{"compound": "(0001)-oriented SiC (4H polytype) with one OH bonded to each uppermost silicon atom", "system": "band of the antisymmetric deformation of CH3 bonded to N (mixed with the umbrella of CH3 bonded to N; 12 modes per cell) at the reacting site after the step O-H* + Hf(NMe2)4 → O-Hf(NMe2)3* + HNMe2, 1.0 nm² supercell", "method": "r²SCAN+rVV10", "remark": "not checked against measurements; an idealized termination; the product may have lower forms", "absolute IR intensity A per cell (E-field perpendicular to the surface) [km/mol]": 16}
{"compound": "β-Si3N4(0001) with 6.0 NH2 and 6.0 NH per nm²", "system": "band of the Si-N stretch of NH bonded to Hf and Si (one mode per cell) at the reacting site after the step N-Hf(NH2)(NEtMe)2* + NH3 → N-Hf(NH2)2(NEtMe)* + HNEtMe (earlier: Hf(NEtMe)4 binds at N-H and loses NEtMe as HNEtMe, then NH3 replaces the grafted group's NEtMe with NH2, releasing HNEtMe), 1.5 nm² cell", "method": "GGA-PBEsol", "remark": "not checked against measurements; the product may have lower forms", "absolute IR intensity A per cell (E-field perpendicular to the surface) [km/mol]": 55}
{"compound": "hydrogen-terminated silicon (100)-(2×1) with one hydrogen atom at each end of every dimer", "system": "band of the C-C stretch of CH bonded to two C and Hf (mixed with the bend of CH bonded to two C and Hf; the 2nd highest in wavenumber of 3 such; 5 modes per cell) at the reacting site after the step Si-H* + Hf(MeCp)2Me(OMe) → Si-Hf(MeCp)2(OMe)* + CH4, 1.2 nm² supercell", "method": "rev-vdW-DF2", "remark": "not checked against measurements; the product may have lower forms", "absolute IR intensity A per cell (E-field perpendicular to the surface) [km/mol]": 1.5}
{"compound": "uncovered (110) face of molybdenum", "system": "band of the wag of NH2 bonded to two Mo (mixed with the twist of NH2 bonded to two Mo; the higher in wavenumber of 2 such; one mode per cell) at the reacting site after the step N2H4 → NH2* + NH2* (N2H4 dissociates at its N-N bond), 1.1 nm² supercell", "method": "r²SCAN+rVV10", "remark": "not checked against measurements; the product may have lower forms", "absolute IR intensity A per cell (E-field perpendicular to the surface) [km/mol]": 0.2}
{"compound": "aminated monoclinic HfO2(001), with 3.8 bridging NH2 and 3.8 bridging OH per nm²", "system": "band of the bend of NH bonded to two Hf and Si (the higher in wavenumber of 2 such; one mode per cell) at the reacting site after the step N-H* + SiMe3(NMe2) → N-SiMe3* + HNMe2, 1.1 nm² cell", "method": "GGA-PBEsol", "remark": "not checked against measurements; the product may have lower forms", "absolute IR intensity A per cell (E-field perpendicular to the surface) [km/mol]": 31}
{"compound": "bare MgO(100)", "system": "band of the symmetric Si-C stretch of CH3 bonded to Si (mixed with the Si-C stretch of CH3 bonded to Mg and Si; one mode per cell) at the reacting site after the step SiMe3(NMe2) → SiMe3* + NMe2*, 1.4 nm² cell", "method": "r²SCAN+rVV10", "remark": "not checked against measurements; the product may have lower forms", "absolute IR intensity A per cell (E-field perpendicular to the surface) [km/mol]": 0.8}
{"compound": "alpha-cristobalite SiO2 (101) surface carrying 4.9 × 10¹⁴ single silanols/cm²", "system": "band of the rock of CH3 bonded to Si (mixed with the antisymmetric Si-C stretch of CH3 bonded to Si; the 2nd highest in wavenumber of 3 such; 2 modes per cell) at the reacting site after the step O-H* + SiMe3(NMe2) → O-SiMe3* + HNMe2, 1.6 nm² supercell", "method": "r²SCAN+rVV10", "remark": "not checked against measurements; the product may have lower forms", "absolute IR intensity A per cell (E-field perpendicular to the surface) [km/mol]": 1.3}
{"compound": "uncovered (0001) face of ruthenium", "system": "band of the symmetric Ru-C stretch of CH3 bonded to three Ru (one mode per cell) at the reacting site after the step AlMe2(OiPr) → AlMe(OiPr)* + Me*, 1.0 nm² supercell", "method": "rev-vdW-DF2", "remark": "not checked against measurements; the product may have lower forms", "absolute IR intensity A per cell (E-field perpendicular to the surface) [km/mol]": 0.0}
{"compound": "m-ZrO2(-111) surface without adsorbates", "system": "band of the Hf-O stretch of O bonded to Hf and two Zr (mixed with the skeletal bend at Zr bonded to seven O; one mode per cell) at the reacting site before the step HfCl3* → HfCl2* + Cl* (earlier: HfCl4 dissociates at its bond to Cl), 1.3 nm² supercell", "method": "GGA-PBEsol", "remark": "not checked against measurements", "absolute IR intensity A per cell (E-field perpendicular to the surface) [km/mol]": 100}
{"compound": "OH-terminated amorphous InGaZnO4 (6.9 OH nm⁻²)", "system": "band of the O-H stretch of OH bonded to Ga (one mode per cell) at the reacting site after the step O-Si(SiCl3)Cl2* + H2O → O-Si(SiCl3)Cl(OH)* + HCl (earlier: Si2Cl6 binds at O-H and loses Cl as HCl; SiCl3 = trichlorosilyl), 1.2 nm² supercell", "method": "GGA-PBEsol", "remark": "not checked against measurements; one small patch, and a learned potential made the glass; another conformer than in r2SCAN+rVV10; the product may have lower forms", "absolute IR intensity A per cell (E-field perpendicular to the surface) [km/mol]": 3.8}
{"compound": "adsorbate-free (0001) surface of the α polymorph of Al2O3", "system": "band of the Al-O stretch of O bonded to two Al and Hf (one mode per cell) at the reacting site after the step HfCl4 → HfCl3* + Cl*, 1.4 nm² supercell", "method": "GGA-PBEsol", "remark": "not checked against measurements; other bonds also changed, which the equation doesn't show; the product may have lower forms; less sure, as it couples to atoms that were held; rough, from few k-points", "infrared band strength per cell, summed over the two in-plane axes [km/mol]": 690}
{"compound": "hydroxylated (0001) surface of hexagonal La2O3 with 10.0 OH groups per square nanometer", "system": "band of the Hf-O stretch of OH bonded to Hf and two La (mixed with the skeletal bend at La bonded to eight O; one mode per cell) at the reacting site before the step O-HfCl3* + H2O → O-HfCl2(OH)* + HCl (earlier: HfCl4 binds at O-H and loses Cl as HCl), 1.2 nm² supercell", "method": "rev-vdW-DF2", "remark": "not checked against measurements; one of several forms of this termination", "absolute IR intensity A per cell (E-field perpendicular to the surface) [km/mol]": 1.7}
{"compound": "AlN(10-10), with one OH on each top Al and one H on each top N", "system": "band of the C-H stretch of CH3 bonded to N (the highest in wavenumber of 3 such; one mode per cell) at the reacting site after the step O-H* + Hf(NMe2)4 → O-Hf(NMe2)3* + HNMe2, 0.9 nm² cell", "method": "r²SCAN+rVV10", "remark": "not checked against measurements; noisy force constants; the product may have lower forms", "absolute IR intensity A per cell (E-field perpendicular to the surface) [km/mol]": 1.5}
{"compound": "uncovered (0001) face of cobalt", "system": "band of the antisymmetric Mo-Cl stretch of Cl bonded to Co and Mo (one mode per cell) at the reacting site after the step MoOCl4 → MoOCl3* + Cl*, 0.8 nm² supercell", "method": "GGA-PBEsol", "remark": "not checked against measurements; the product may have lower forms", "absolute IR intensity A per cell (E-field perpendicular to the surface) [km/mol]": 0.0}
{"compound": "uncovered (111) face of rhodium", "system": "band of the umbrella of CH3 bonded to N (2 modes per cell) at the reacting site before the step NMe2* + H* → HNMe2 (earlier: HNMe2 dissociates at a bond to H), 1.0 nm² supercell", "method": "rev-vdW-DF2", "remark": "not checked against measurements", "absolute IR intensity A per cell (E-field perpendicular to the surface) [km/mol]": 1.9}
{"compound": "clean (100) face of germanium with p(2×2)-ordered buckled dimers", "system": "band of the rock of CH3 bonded to N (mixed with the antisymmetric deformation of CH3 bonded to N; the highest in wavenumber of 3 such; 4 modes per cell) at the reacting site after the step Hf(NMe2)4 → Hf(NMe2)3* + NMe2*, 1.3 nm² supercell", "method": "rev-vdW-DF2", "remark": "not checked against measurements; the product may have lower forms", "absolute IR intensity A per cell (E-field perpendicular to the surface) [km/mol]": 15}
{"compound": "bare Al(111)", "system": "band of the bend of CH bonded to two C and Ru (mixed with the C-C stretch of CH bonded to two C and Ru; the highest in wavenumber of 6 such; 2 modes per cell) at the reacting site after the step RuCp2 → Ru(C5H5)* + C5H5*, 1.1 nm² cell", "method": "rev-vdW-DF2", "remark": "not checked against measurements; the product may have lower forms", "absolute IR intensity A per cell (E-field perpendicular to the surface) [km/mol]": 0.0}